DFT results

Cs₄RhCuC₄ (P3̄m1, #164) (biaxial ε∥ = +4.5%, (112̄0) plane) was studied in DFT-PBEsol, where its lattice constant a equals 5.782 Å, its lattice constant c equals 10.59 Å, its density equals 4.208 g/cm³, its mean distance to the nearest neighbour equals 2.230 Å, its shortest distance from C to its first shell of neighbours equals 1.296 Å and its longest distance from C to its first shell of neighbours equals 1.296 Å.

Within rev-vdW-DF2, VNbTe4 (P-6m2) (at 4 GPa) is found to have a lattice constant a of 3.548 Å, a lattice constant c of 13.18 Å, a density of 7.561 g/cm³, a mean distance to the nearest neighbour of 2.725 Å and a mean distance from the V site to its 6 nearest neighbours of 2.678 Å.

Ta2Si (I4/mcm) was studied in DFT (LDA), where its lattice constant a equals 6.093 Å, its lattice constant c equals 5.009 Å, its density equals 13.93 g/cm³, its mean distance to the nearest neighbour equals 2.570 Å, its shortest distance from Si to its first shell of neighbours equals 2.504 Å and its longest distance from Si to its first shell of neighbours equals 2.602 Å. Measurements on it find a = 6.157 Å (tetragonal) and a density of 13.5 g/cm³ (C16).

Al₃GaTe₄ (I422, #97) (pressure: 6 GPa) was studied in DFT-PBEsol, where its lattice constant a equals 7.556 Å, its lattice constant c equals 6.408 Å, its density equals 6.002 g/cm³, its mean distance to the nearest neighbour equals 2.754 Å, its shortest distance from Al to its first shell of neighbours equals 2.614 Å and its longest distance from Al to its first shell of neighbours equals 3.204 Å.

Nb₃Mo₃Co₇ (R3m, #160) (uniaxial strain ε = +1% along [0001]) was studied in DFT (LDA), where its lattice constant a equals 4.699 Å, its lattice constant c equals 25.47 Å, its density equals 10.02 g/cm³, its mean distance to the nearest neighbour equals 2.450 Å, its shortest distance from Mo to its first shell of neighbours equals 2.435 Å and its longest distance from Mo to its first shell of neighbours equals 2.991 Å.

copper thiogallate (CuGaS₂) (P4/mmm, #123) was studied in DFT-PBEsol, where its lattice constant a equals 3.530 Å, its lattice constant c equals 4.910 Å, its density equals 5.358 g/cm³, its mean distance to the nearest neighbour equals 2.455 Å, its shortest distance from Ga to its first shell of neighbours equals 2.455 Å and its longest distance from Ga to its first shell of neighbours equals 2.496 Å. Experimentally, CuGaS2 (chalcopyrite, I-42d) has a density of 4.38 g/cm³ (298 K).

Within PBE+D3(BJ), Sn₄PtS₂Se₈ (P3̄m1, #164) (pressure: 6 GPa) is found to have a lattice constant a of 3.747 Å, a lattice constant c of 26.08 Å, a density of 7.149 g/cm³, a mean distance to the nearest neighbour of 2.626 Å and a mean distance from the Pt site to its 6 nearest neighbours of 2.502 Å.

α-elemental boron (uniaxial strain ε = +1.5% along [11̄00]) was studied in DFT-r2SCAN, where its lattice constant a equals 4.951 Å, its lattice constant c equals 12.51 Å, its density equals 2.456 g/cm³, its mean distance to the nearest neighbour equals 1.722 Å, its shortest distance from B to its first shell of neighbours equals 1.669 Å and its longest distance from B to its first shell of neighbours equals 2.054 Å. In experiments on unstrained B (phase not stated), the density is 2.34 g/cm³ (at STP). In experiments on unstrained B (α-rhombohedral, R-3m), a = 4.908, c = 12.567 Å (hexagonal axes).

SrCaNi₂O₄ (Pmmm, #47) was studied in PBE+U, where its lattice constant a equals 3.307 Å, its lattice constant b equals 4.071 Å and its lattice constant c equals 7.783 Å.

Within DFT-PBEsol, YSc₆N₇ (C2/m, #12) (biaxial ε∥ = -1%, (010) plane) is found to have a lattice constant a of 13.84 Å, a lattice constant b of 3.220 Å, a lattice constant c of 7.776 Å, a density of 4.724 g/cm³, a mean distance to the nearest neighbour of 2.206 Å and a shortest distance from Y to its first shell of neighbours of 2.306 Å.

Within DFT-PBE, Ta₂NbAsO₁₀ (Pm, #6) (pressure: 10 GPa) is found to have a lattice constant a of 3.835 Å, a lattice constant b of 3.729 Å, a lattice constant c of 12.63 Å, a density of 6.338 g/cm³, a mean distance to the nearest neighbour of 1.842 Å and a shortest distance from Nb to its first shell of neighbours of 1.806 Å.

Al₂CS (R3m, #160) (biaxial ε∥ = -2%, (0001) plane) was studied in DFT-PBE, where its lattice constant a equals 3.386 Å, its lattice constant c equals 18.39 Å, its density equals 2.675 g/cm³, its mean distance to the nearest neighbour equals 2.028 Å, its shortest distance from C to its first shell of neighbours equals 1.910 Å and its longest distance from C to its first shell of neighbours equals 1.990 Å.